Calculated properties

We ran r2SCAN+rVV10 on Pnma BaCO3(001) on Fd-3m Si(110), fit 3 and found that its work of separation is 0.279 J/m2, its shortest interatomic distance across the interface is 3.00 angstrom and its interface dipole is -0.876 eV. When F-43m NbFeSb(100) on F-43m GaAs(100), fit 2 is calculated with r2SCAN+rVV10, the work of separation is 2.63 J/m2, the shortest interatomic distance across the interface is 2.33 angstrom and the interface dipole is -0.724 eV. We ran r2SCAN+rVV10 on the TmTl(110)/GeSb$_{2}$Te$_{4}$(0001) interface (remark: this method failed a lab check: work of separation) and found that its work of separation is 0.933 J/m2. When the W$_{2}$B(001)/SrSnO$_{3}$(010) interface is calculated with r2SCAN+rVV10 (remark: this method failed a lab check: work of separation), the work of separation is 3.68 J/m2. We ran r2SCAN+rVV10 on the WSi$_{2}$(110)/Cu(111) interface, fit 2 and found that its work of separation is 3.52 J/m2, its shortest interatomic distance across the interface is 2.53 angstrom and its contact potential difference Φ(WSi$_{2}$) − Φ(Cu) is -0.623 eV. When the Pd$_{3}$Sn(100)/AuSn(10$\bar{1}$0) interface is calculated with r2SCAN+rVV10, the work of separation is 2.59 J/m2, the shortest interatomic distance across the interface is 2.56 angstrom and the contact potential difference Φ(Pd$_{3}$Sn) − Φ(AuSn) is 0.659 eV. We ran r2SCAN+rVV10 on the BiOI(001)/LaOF(001) interface, fit 3 and found that its work of separation is 0.266 J/m2, its shortest interatomic distance across the interface is 3.02 angstrom and its interface dipole is -0.932 eV. We ran r2SCAN+rVV10 on Fm-3m Pt(111) on Pm-3m FeNi3(111) and found that its work of separation is 4.62 J/m2, its shortest interatomic distance across the interface is 2.40 angstrom and its contact potential difference Φ(Pt) − Φ(FeNi$_{3}$) is 0.601 eV.